First-principles data

Crystal & System & Functional & Remark & Result \\
\hline
reduced-density amorphous InGaZnO$_4$ (ρ = 5.24 g cm⁻³) & O atom (bonded to 1 In, 2 Ga and 1 Zn at 1.85 to 2.36 Å), melt-quench model no. 3, without defects & DFT (r2SCAN) & such values missed their lab check; a learned potential made the glass & quadrupole coupling C_Q of ¹⁷O -3.06 MHz; field-gradient asymmetry η 0.49 \\
amorphous mixed oxide of indium, gallium and zinc in the atomic proportions 3:1:2 & O atom (bonded to 2 In and 2 Zn; 3.14 Å from the defect) at interstitial H (charge -1; as a hydroxyl; nearest metals Ga at 2.4 Å, In at 2.6 Å, Zn at 2.7 Å, In at 2.7 Å and In at 2.9 Å) & DFT (r2SCAN) & such values missed their lab check; a learned potential made the glass; metals trap two of the electrons, and in HSE06 such forms are almost never as stable as charge +1; includes a lasting rearrangement of the glass & quadrupole coupling C_Q of ¹⁷O 1.23 MHz; field-gradient asymmetry η 0.44 \\
amorphous gallium zinc oxide with an atomic Ga:Zn ratio of 5:1 & O atom (bonded to 3 Ga; 2.94 Å from the defect) at interstitial H (charge +1; as a hydroxyl; nearest metals Ga at 2.4 Å, Zn at 2.4 Å, Ga at 2.6 Å, Ga at 3.1 Å and Ga at 3.2 Å) & HSE06 on r²SCAN geometries & such values missed their lab check; a learned potential made the glass & quadrupole coupling C_Q of ¹⁷O 5.77 MHz \\
Ga$_2$O$_3$ (amorphous) & O atom (bonded to 3 Ga; 3.47 Å from the defect) at interstitial H (charge -1; as a hydroxyl; nearest metals Ga at 2.6 Å, Ga at 2.6 Å, Ga at 2.8 Å, Ga at 2.8 Å and Ga at 2.9 Å) & DFT (r2SCAN) & such values missed their lab check; a learned potential made the glass; metals trap two of the electrons, and in HSE06 such forms are almost never as stable as charge +1 & quadrupole coupling C_Q of ¹⁷O 5.76 MHz; field-gradient asymmetry η 0.39 \\
amorphous In-Ga-Zn oxide (In:Ga:Zn = 4:2:3) & O atom (bonded to 2 In, 1 Ga and 1 Zn; 3.52 Å from the defect) at interstitial H (charge -1; as a hydroxyl; nearest metals Ga at 2.2 Å, Zn at 2.2 Å, Ga at 2.5 Å, Zn at 2.6 Å and In at 3.1 Å) & DFT (r2SCAN) & such values missed their lab check; a learned potential made the glass; metals trap two of the electrons, and in HSE06 such forms are almost never as stable as charge +1; includes a lasting rearrangement of the glass & quadrupole coupling C_Q of ¹⁷O 2.59 MHz; field-gradient asymmetry η 0.69 \\
amorphous In-Ga-Zn oxide (In:Ga:Zn = 1:1:2) & O atom (bonded to 1 In, 1 Ga and 1 Zn; 2.96 Å from the defect) at an O vacancy (charge +2; the missing O was bonded to 1 In and 2 Ga; nearest metals In at 2.2 Å, Ga at 3.0 Å, Ga at 3.0 Å, Zn at 3.1 Å and Ga at 3.4 Å) & LAK on r²SCAN geometries & such values missed their lab check; a learned potential made the glass & quadrupole coupling C_Q of ¹⁷O 4.46 MHz \\
amorphous In-Ga oxide (In:Ga = 1:5) & O atom (bonded to 3 Ga; 2.71 Å from the defect) at interstitial H (charge -1; as a hydroxyl; nearest metals Ga at 2.4 Å, Ga at 2.4 Å, In at 2.5 Å, In at 2.6 Å and Ga at 3.0 Å) & LAK on r²SCAN geometries & such values missed their lab check; a learned potential made the glass; metals trap two of the electrons, and in HSE06 such forms are almost never as stable as charge +1 & quadrupole coupling C_Q of ¹⁷O 5.12 MHz \\
amorphous indium gallium oxide with an atomic In:Ga ratio of 1:1 & O atom (bonded to 2 In and 1 Ga; to 3 In and 1 Ga without the defect; 2.06 Å from the defect) at an O vacancy (charge +2; the missing O was bonded to 1 In and 2 Ga; nearest metals In at 2.1 Å, Ga at 2.2 Å, Ga at 2.3 Å, Ga at 2.7 Å and Ga at 3.2 Å) & LAK on r²SCAN geometries & such values missed their lab check; a learned potential made the glass; includes a lasting rearrangement of the glass & quadrupole coupling C_Q of ¹⁷O -3.17 MHz \\
amorphous indium gallium oxide with an atomic In:Ga ratio of 3:1 & O atom (bonded to 4 In; to 3 In without the defect; 2.56 Å from the defect) at an O vacancy holding two H (charge 0; as two H on metals; the missing O was bonded to 3 In; nearest metals In at 1.9 Å, In at 2.1 Å, In at 2.1 Å, In at 3.7 Å and In at 3.7 Å) & LAK on r²SCAN geometries & such values missed their lab check; a learned potential made the glass & quadrupole coupling C_Q of ¹⁷O -2.15 MHz \\
amorphous In-Ga-Zn oxide (In:Ga:Zn = 5:1:3) & O atom (bonded to 3 In and 1 Zn; 2.78 Å from the defect) at an O vacancy holding one H (charge +1; as H on metal; the missing O was bonded to 3 In and 1 Zn; nearest metals In at 2.0 Å, In at 2.4 Å, In at 2.5 Å, Zn at 2.9 Å and In at 3.4 Å) & HSE06 on r²SCAN geometries & such values missed their lab check; a learned potential made the glass; the structure isn't a minimum in HSE06 & quadrupole coupling C_Q of ¹⁷O 3.58 MHz \\
amorphous mixed oxide of indium, gallium and zinc in the atomic proportions 4:1:1 & O atom (bonded to 2 In and 2 Zn; 2.59 Å from the defect) at interstitial H (charge -1; as H on metal; nearest metals In at 1.8 Å, Zn at 2.1 Å, In at 2.6 Å, Zn at 2.8 Å and In at 3.0 Å) & HSE06 on r²SCAN geometries & such values missed their lab check; a learned potential made the glass; usually not the lowest form at this charge & quadrupole coupling C_Q of ¹⁷O -1.62 MHz \\
amorphous mixed oxide of indium, gallium and zinc in the atomic proportions 2:1:1 & O atom (bonded to 1 In and 3 Zn at 1.88 to 2.30 Å), melt-quench model no. 6, without defects & r²SCAN with semicore states & such values missed their lab check; a learned potential made the glass & quadrupole coupling C_Q of ¹⁷O -1.58 MHz \\
In$_2$O$_3$ (amorphous) & O atom (bonded to 3 In; 3.82 Å from the defect) at interstitial H (charge -1; as a hydroxyl; nearest metals In at 2.6 Å, In at 2.7 Å, In at 3.0 Å, In at 3.1 Å and In at 3.2 Å) & LAK on r²SCAN geometries & such values missed their lab check; a learned potential made the glass; it may ionize in a larger cell; metals trap two of the electrons, and in HSE06 such forms are almost never as stable as charge +1; includes a lasting rearrangement of the glass & quadrupole coupling C_Q of ¹⁷O 4.38 MHz \\
amorphous mixed oxide of indium, gallium and zinc in the atomic proportions 5:1:6 & O atom (bonded to 2 In, 1 Ga and 1 Zn at 1.93 to 2.22 Å), melt-quench model no. 3, without defects & HSE06 on r²SCAN geometries & such values missed their lab check; a learned potential made the glass; the sign means little, as η is near 1 & quadrupole coupling C_Q of ¹⁷O -2.23 MHz \\